Computed values

| crystal | space group | case | method | result |
|---|---|---|---|---|
| AlGaVZn | #119 | superlattice with 3/3 periodicity | MS-PBEl | density of states within about 0.4 eV of the Fermi level 0.539 states/eV per atom |
| Y10BC | P21/m | 2 + 2 superlattice | r²SCAN | volume 29.1 Å³ per atom |